Calculated properties

| crystal | symmetry | case | functional | remark | hole effective mass mh* harmonically averaged over directions [m₀] |
|---|---|---|---|---|---|
| monoclinic PbGe2Cl6 | C2/m | under uniaxial strain of -1% in the [100] direction | r2SCAN+rVV10 | - | 2.469 |
| monoclinic GaInO3 | C2/c | - | DFT-r2SCAN | doubtful | 2.568 |